Calculated properties

## Ga-O hydrolysis step in acidic wet etching of Ga2O3 (modeled by the GaF2(H2O)-OGa(OH)2(H2O) cluster) with aqueous H3O⁺, 3 extra explicit H2O, [etchant] = 1 M, hydrolysis pathway
B3LYP-D4/C-PCM results
remark: this method missed its lab check; the metal has fewer neighbors than in many solids, so may react far more easily than its film; the metal may hold too few waters; ωB97M-V's barriers on metals are below measured ones; forms with a further bridge, which can be much lower, were left out
Gibbs free energy increase at 25 °C between the two points that define the ωB97M-V barrier: 41.9 kJ/mol

## surface reaction MoCl4_ad → MoCl3_ad + Cl_ad on Si-terminated Mo3Si(110) in the presence of 5.9 coadsorbed I per nm², cell cross-section 1.35 nm^2
RPBE//rev-vdW-DF2 results
remark: the reactant is unbound in this method, so this means little
Ea from the adsorbed reactant: 1.50 eV

## gas-phase dissociative ionization e⁻ + BMe3(thf) → BMe2(thf)⁺ + CH3 + 2 e⁻, thf: tetrahydrofuran
B2GP-PLYP-D3(BJ)//ωB97X-D3(BJ) results
remark: not checked against measurements
thermochemical onset at 0 K: 7.91 eV

## reaction WH2Cp2(g) + 4/3 (CH3)2NNH2(g) → W(s) + 2 cyclo[CH2CH2CH2CHCH](g) + 4/3 CH3NCH2(g) + 2/3 N2(g)
rev-vdW-DF2 results
remark: this method missed its lab check, putting depositions too far uphill
reaction energy (electronic): -1.81 eV
reaction Gibbs energy at 200 °C with all gaseous species at partial pressures of 1 bar: -3.21 eV
reaction Gibbs energy at 300 °C with all gaseous species at partial pressures of 1 bar: -3.50 eV
reaction Gibbs energy at 400 °C with all gaseous species at partial pressures of 1 bar: -3.78 eV

## SiHI2 on Si-terminated TaSi2(10-12) with 9.2 Cl atoms per nm² preadsorbed, cell cross-section 1.53 nm^2
rev-vdW-DF2 results
remark: this method missed its lab check on clean surfaces; the surface itself rearranges; the layer rearranges into a higher form than its reference, and a lower one may exist; an adsorbed state may be short-lived; the layer has a lower arrangement that the search missed; may include a further rebuilding of the surface; the layer is metastable
change in adsorption energy relative to the clean surface (positive = weaker binding): 1.71 eV

## ZB AlN containing 8.33% beryllium and 8.33% tin (cation basis), fully relaxed Al40Be4Sn4N48 supercell, one special quasi-random structure
DFT (PBEsol) results
remark: not checked against measurements
lattice constant a: 4.392 Å

## freestanding (111)-oriented HfO2 thin film 2 cation layers thick, cut from the ferroelectric orthorhombic Pca2_1 phase, top and bottom surfaces each losing 4 O per 45 Å² cell and gaining 2 F per O lost, polar direction c
one-shot HSE06 on r²SCAN+rVV10 orbitals and geometries results
remark: not checked against measurements
E(parent bulk) − E(monoclinic P21/c bulk): 71.9 meV per cation

## the aqueous cleavage of the Si-N bond of SiF3-NHSi(CH3)3 (a cluster model of SiCN) by OH⁻, 3 further explicit waters, etchant at 1 mol/L, associative path
LC-ωPBE-D3(BJ)/SMD//B3LYP-D4 results
remark: this method missed its lab check
TS4 Gibbs energy ΔG referenced to the separate reactants at 25 °C (Si–N bond rupture): -16.6 kJ/mol
product-complex free energy at 25 °C, referenced to the free reactants: -81.2 kJ/mol